DFT results

Q: What does rev-vdW-DF2 give for SiCl2OCH(CH3)2 on the Si-terminated (021) facet of TiSi2 in the C49 structure (axis convention a < c < b) (remark: this method missed its lab check)?
A: The ΔE_form against gas-phase CH4, H2O, SiH4, HCl and H2 is -1.49 eV.

Task: estimate the scalar-relativistic r2SCAN result for an isolated pair of neutral Be and In atoms (lowest electronic state found, the interaction energy over the bare nuclei's repulsion) (remark: not checked against measurements).
Answer: screening function Φ(R = 0.9 Å) 0.0198, screening function Φ(R = 1 Å) 0.0143, screening function Φ(R = 1.1 Å) 0.0105, screening function Φ(R = 1.2 Å) 0.00783, screening function Φ(R = 1.3 Å) 0.00581 and screening function Φ(R = 1.4 Å) 0.00426

Q: What does r2SCAN ΔSCF give for Ge_Si-Ga_Si in Si (charge -1, atom: Si with 3 Si at 2.34 to 2.35 Å and 1 Ga at 2.38 Å, 2.4 Å from the defect) (remark: such values missed their lab check; one k-point can split like atoms by about 0.3 eV; the frozen core may make Si's shifts 10 to 20% too large)?
A: The binding-energy shift of the Si 2p photoemission peak from its position in the defect-free material is -0.72 eV, the initial-state component of the silicon 2p XPS chemical shift, referenced to the defect-free host is -0.69 eV and the final-state term of the Si 2p CLS (referenced to the defect-free bulk) is -0.03 eV.

Task: estimate the LDA result for the P21/c monoclinic phase of ZrO2 with Sc dopants at 6.25% of cation sites and charge-neutralizing O vacancies at 1.56% of sites (in-plane lattice fixed to the polar phase's (001) plane at +3% biaxial strain, most stable orientation of this phase, one Zr30Sc2O63 special quasirandom structure) (remark: not checked against measurements).
Answer: smallest pseudocubic lattice constant 5.067 Å, intermediate edge length of the pseudocubic cell 5.166 Å and longest pseudocubic axis 5.357 Å

Q: What does LAK on r2SCAN geometries give for an In atom (bonded to 6 O; 2.90 Å from the defect) at interstitial H (charge +1; as a hydroxyl; nearest metals Zn at 2.5 Å, Zn at 2.7 Å, Ga at 2.8 Å, In at 2.8 Å and In at 2.9 Å) in amorphous 2:2:1 indium-gallium-zinc oxide (remark: such values missed their lab check, which had only other elements; a learned potential made the glass)?
A: The ¹¹⁵In nuclear quadrupole coupling constant (C_Q) is -242 MHz.

Task: estimate the HSE06 on r2SCAN geometries result for a Ga atom (neighbours O at 1.86, 1.87 and 1.92 Å; H at 1.53 Å; nearest metal Ga at 2.94 Å; 1.53 Å from the defect) at interstitial H (charge -1; as H on metal; nearest metals Ga at 1.5 Å, Ga at 2.5 Å, In at 2.5 Å, Ga at 3.0 Å and Ga at 3.2 Å) in a-InGaO (In:Ga = 1:5) (remark: such values missed their lab check; a learned potential made the glass; usually not the lowest form at this charge; includes a lasting rearrangement of the glass).
Answer: C_Q (e²qQ/h) of ⁷¹Ga -34.7 MHz and quadrupolar asymmetry parameter η_Q 0.69

Q: What does r2SCAN give for V_O-P_Si in low quartz (SiO2) (μ_tot(q = +2) = 1 μB, μ_tot(q = +1) = 0 μB, q = +1 in a metastable atomic configuration) (remark: such values missed their lab check)?
A: The ħω_eff, charge state q = +2, along the +2/+1 configuration coordinate is 45 meV, the Franck–Condon energy E_FC in final charge state +1, from the ground-state geometry of initial charge state +2 is 1.93 eV, the Huang-Rhys parameter for charge state +1, from the relaxed geometry of charge state +2 is 35, the ħω_eff, charge state q = +1, along the +2/+1 configuration coordinate is 50 meV and the photoluminescence linewidth at 0 K for recombination of a conduction-band electron with the defect in charge state +2 is 0.82 eV.

Task: estimate the CCSD(T)//ωB97X-D3(BJ) result for the gas-phase dissociative ionization e⁻ + GeH3(iPr) → GeH3⁺ + iPr + 2 e⁻ (remark: not checked against measurements).
Answer: reaction threshold energy from thermochemistry at 0 K 11.05 eV

Q: What does r2SCAN on r2SCAN+rVV10 geometries give for a surface O atom (bonded to H and 2 Al; donating an H bond to O; 2.5 Å below the adsorbate-free surface's top heavy atom) beside intact adsorbed BCl3 on a-Al2O3 with OH coverage of 7.2 nm⁻² (surface coverage 0.90 nm⁻²) (remark: one small patch, and a learned potential made the glass; the surface is metastable, as it has a lower form; a bond of the surface opens)?
A: The ground-state partial charge on O from Bader analysis is -1.57 e and the atoms-in-molecules (AIM) charge on O with the core vacancy present and its charge counted is -0.93 e.

Task: estimate the r2SCAN result for InGaZnO4 (space group R3m) doped with 3.1×10²¹ cm⁻³ Zr on 25% of the In sites (layered Ga/Zn ordering, periodically repeated neutral impurities, r2SCAN lattice of the pure host crystal, spin-orbit coupling not included) (remark: the same calculation in HSE06 missed its lab check; the Fermi level is uncertain).
Answer: Fermi level position above the VBM 3.704 eV and doping-induced increase in optical bandgap 1.960 eV

Q: What does harmonic transition-state theory on RPBE//rev-vdW-DF2 give for the reaction cyclo[C(C)CHCHCHCH]* + O* → cyclo[C(C)CCHCHCH]* + OH* on Ir(211) (remark: the barrier may be too low, as DFT didn't follow the whole path)?
A: The log10(k_f/s⁻¹) at 200 °C, per site at unit coverages is -2.9, the log10(k_f/s⁻¹) at 300 °C, per site at unit coverages is -0.1, the log10(k_f/s⁻¹) at 400 °C, per site at unit coverages is 1.8 and the log10 of the reverse rate constant in s⁻¹ at 300 °C, per site at unit coverages is 2.1.

Task: estimate the r2SCAN+rVV10 result for a freestanding ZrO2 membrane with (101) faces and 5 cation layers, derived from the tetragonal P42/nmc polymorph (HF adsorbed on both surfaces at 1 per 45 Å² each, indexed to lattice parameters 3.6, 3.6 and 5.2 Å) (remark: not checked against measurements; sensitive to the arrangement of H; the k-mesh can miss a band edge).
Answer: ionization energy averaged over both surfaces 7.62 eV, EA (average of both surfaces) 3.08 eV and theoretical electronic band gap (counting any surface states) 4.54 eV

Task: estimate the r2SCAN + Landauer transport result for nickel replacing molybdenum at a (112)[1-10] symmetrical tilt boundary in C11b MoSi2 (4.89 solutes per nm² of boundary) (remark: this method missed its lab check on pure metals' clean boundaries; the solute changed the boundary's structure; may not be converged; sensitive to the cell, as the crystal has few channels).
Answer: segregation-induced change in GB specific resistance 31.8 fΩ m², specific resistance 46.7 fΩ m², mean electron reflection probability 85.9 % and conductance per area from the Landauer formula 0.01840 ×10¹⁵ S/m²

Q: What does rev-vdW-DF2//r2SCAN+rVV10 give for the etch step CH3Cl(g) → CH3 (on 1 O) + Cl (on 1 Ti) (CH3Cl breaking its C-Cl bond) on clean TiO2-terminated (001) surface of tetragonal SrTiO3 (lateral cell area of 1.21 nm²) (remark: not checked against measurements)?
A: The binding energy of the reactant on the surface before reaction (negative if bound) is -0.55 eV and the reaction energy from the separated reactants to the product is -1.28 eV.

Task: estimate the ωB97M-V//ωB97X-D3(BJ) result for the gas-phase dissociative electron attachment e⁻ + triaz → (CH3)2CHNN + NiPr⁻ (parent molecule: the neutral radical of the 1,3-diisopropyltriazenido ligand) (remark: not checked against measurements).
Answer: reaction threshold energy from thermochemistry at 0 K 1.42 eV

Q: What does rev-vdW-DF2 give for interstitial hydrogen within the layer of free-standing single-layer 1T-ZrS2 (remark: depends on the cell's size; the same atoms are lower as another defect; not checked against measurements)?
A: The formation enthalpy of the neutral defect with respect to H2(g) is 1.50 eV.

Q: What does rev-vdW-DF2 give for solid Y(C11H20NO2)3 (C11H20NO2 has SMILES COCCN=C(C)C=C([O-])C(C)(C)C) (molecular crystal, space group P-1, Z = 2 in the primitive cell, hypothetical structure based on the Er analogue)?
A: The density is 1.263 g/cc.

Q: What does LAK on r2SCAN geometries give for an O atom (bonded to 1 In and 3 Zn; 3.88 Å from the defect) at an O vacancy (charge +2; the missing O was bonded to 3 In and 2 Zn; nearest metals Zn at 2.2 Å, In at 2.4 Å, In at 2.4 Å, Zn at 2.4 Å and In at 2.6 Å) in a-InZnO (In:Zn = 1:2) (remark: such values missed their lab check; a learned potential made the glass)?
A: The ¹⁷O quadrupolar coupling constant C_Q is -2.99 MHz.

Q: What does r2SCAN give for GaN (P63mc) with Te on 1.39% of the N sites (6.1×10²⁰ cm⁻³) (periodic array of neutral dopants, at the undoped r2SCAN lattice, no spin-orbit coupling) (remark: the same calculation in HSE06 missed its lab check)?
A: The m*_opt ∥ c (undoped host, rigid bands, same n) is 0.343 m_0 and the optical mass tensor component normal to c for undoped host bands rigidly filled to the same electron density is 0.386 m_0.

Task: estimate the CCSD(T)//ωB97X-D3(BJ) result for the gas-phase dissociative ionization e⁻ + 1-C6H12 → CH3CH2CHCH2CHCH2⁺ + H + 2 e⁻ (parent molecule: 1-hexene).
Answer: reaction threshold energy from thermochemistry at 0 K 10.96 eV

Q: What does r2SCAN give for the point defect Br_O in baddeleyite-type HfO2 (O site with 3 Hf ligands, mean bond length 2.08 Å, net spin moment 0 μB when the charge is +1 and 1 μB when it is 0) (remark: such energies were too low in their lab check)?
A: The vertical photoionisation energy for electron release from charge state 0 is 1.00 eV.

Q: What does RPBE give for W in No. 229 (compressive loading in the [110] direction, uniaxial stress state)?
A: The σ_true (compression positive) at compressive strain ε = 11.1% is 35.5 GPa, the σ_true (compression positive) at compressive strain ε = 12% is 35.2 GPa, the σ_true (compression positive) at compressive strain ε = 12.5% is 34.2 GPa, the σ_true (compression positive) at compressive strain ε = 13% is 32.2 GPa and the σ_true (compression positive) at compressive strain ε = 14% is 24.6 GPa.

Task: estimate the scalar-relativistic PBE0 result for the He + Os system (two neutral atoms in free space) (lowest electronic state found, classical scattering, repulsive part of the potential, vs. center-of-mass energy) (remark: not checked against measurements).
Answer: momentum-transfer cross section at 100 eV 1.68 Å², momentum-transfer cross section at 300 eV 0.905 Å², momentum-transfer cross section at 1000 eV 0.395 Å² and momentum-transfer cross section at 3000 eV 0.159 Å²

Task: estimate the HSE06 on r2SCAN geometries result for a Ga atom (neighbours O at 1.85, 1.86 and 1.88 Å; nearest metal Ga at 2.92 Å; 1.64 Å from the defect) with the most spin in its sphere at an O vacancy (charge +1; the missing O was bonded to 3 Ga; nearest metals Ga at 1.6 Å, Ga at 1.8 Å, Ga at 2.4 Å, Ga at 3.6 Å and Ga at 3.7 Å) in amorphous 1:4:1 indium-gallium-zinc oxide (remark: not checked against measurements; a learned potential made the glass; this method's Ga and In couplings were 30 to 70% too small in two measured radicals; the isotropic part lacks core polarization; this form is never the stable one in HSE06).
Answer: ⁶⁹Ga isotropic HFC constant 1349 MHz, smallest-magnitude principal value of the ⁶⁹Ga hyperfine tensor 1286 MHz, ⁶⁹Ga hyperfine tensor eigenvalue of second-largest magnitude 1290 MHz and ⁶⁹Ga hyperfine principal value (largest in magnitude) 1470 MHz